Calculated properties

rev-vdW-DF2 run on WMoSe2Te2 (Cm) finished: hole effective mass (harmonic mean over directions) = 1.491 m_e
PET-MAD-S 1.6 (machine-learned potential) run on orthorhombic tantalum tungsten molybdenum nitride (Ta₂W₃MoN₆) (Amm2), ε_[010] = +1.5%, uniaxial finished: mean atomic volume = 10.4 Å³/atom
GGA-PBEsol run on rhombohedral NdAl₂BO₆ (R32) (remark: not the ground state) finished: maximum spin magnetic moment on a single atom = 2.796 μ_B
GGA-PBE run on orthorhombic iron cobalt nickel boride (FeCoNi₂B₄) (Pmm2), ordering with Pmm2 symmetry, 40% of pairs unlike finished: mean atomic volume = 8.0 Å³/atom
r²SCAN run on TiOsTe (F-43m) finished: elastic stiffness coefficient c44 = 70.13 GPa, isotropic Poisson ratio (VRH) = 0.323, aggregate compressional wave velocity VP = 4.996 km/s, vt (polycrystal) = 2.557 km/s, elastic-constant Debye temperature TD = 318.8 K
MACE-MPA-0 (machine-learned potential) run on SrCaTi2O6 (Cmcm) finished: mean atomic volume = 11.9 Å³/atom
GGA-PBE run on TaC (P3m1) (remark: doubtful: it includes the strain energy of another functional's geometry) finished: E_form = -0.09 eV per atom; vs lab value: TaC (Fm-3m): formation enthalpy = -34.6 kcal/mol, or -0.75 eV/atom (298 K)
PBE+D3(BJ) run on monoclinic cadmium tin oxide (CdSn₅O₆) (Cm) finished: electron effective mass m* = 0.45 m_e
r²SCAN run on Hf2NbTi2C5 (R3m) finished: calculated E_gap = 0.00 eV
GGA-PBE run on cubic silver aluminum sulfide (AgAl₅S₈) (F-43m), at p = 6 GPa finished: unit-cell parameter a = 9.979 Å, density ρ = 3.337 g cm⁻³, average nearest-neighbour interatomic distance = 2.320 Å, minimum first-shell distance around Al = 2.305 Å, d_max from Al to its first coordination shell = 2.480 Å, volumetric strain = -6.056 %; vs lab value: Ag0.5Al2.5S4 (alloy, spinel, Fd-3m) at ambient pressure: density = 3.26 g/cm³ (X-ray density)
rSCAN run on monoclinic NaPSe₂ (C2/m) (remark: doubtful: it includes the strain energy of another functional's geometry) finished: E_form = -0.57 eV per atom
GW (G0W0@PBE) run on InGaSe2 (Pmn21) finished: calculated minimum direct band gap = 1.759 eV
SevenNet-0 (machine-learned potential) run on cubic TiRh intermetallic (Pm-3m), constrained to the FeRh lattice finished: elastic stiffness coefficient c11 = 241.8 GPa, elastic stiffness coefficient c12 = 272.7 GPa, elastic stiffness coefficient c44 = 66.51 GPa
HSE06@PBE run on gallium telluride (GaTe), ultrathin sheet, uniaxial ΔL/L0 = +4% along the in-plane direction orthogonal to a shortest lattice vector finished: E_vac − E_VBM = 5.49 eV
GGA-PBE run on tetragonal Si₂GeSn (P-4m2), ε_[110] = +1.6%, uniaxial finished: strain averaged over the two transverse directions = -0.417 %
HSEsol run on monoclinic SnSi₂O₆ (C2), (010)-plane biaxial strain: -1.2% finished: calculated minimum direct band gap = 5.249 eV